{"formula": "tetragonal BaAu2GaAl", "sg": "I-4m2", "case": "neutral H interstitial, 25-atom supercell, referenced to the pure elements", "xc": "SOGGA11", "remark": "doubtful: it includes the strain energy of another functional's geometry", "defect formation energy [eV]": 0.0}
{"formula": "hexagonal V4InC2As (11-20) surface", "sg": "P-6m2", "case": "6.0-Å-thick slab", "xc": "HSE06", "work function [eV]": 4.1}
{"formula": "KLaSiSe4", "sg": "P21", "case": "neutral La vacancy, 28-atom cell", "xc": "r²SCAN", "mean outward shift of the defect site's first shell of neighbours [Å]": -0.047, "largest shift of a host atom [Å]": 1.438}
{"formula": "tetragonal Co2Cu2Al (001) surface", "sg": "I4/mmm", "case": "14.2-Å-thick slab", "xc": "GGA-PBEsol", "net moment [μB per atom]": 0.3}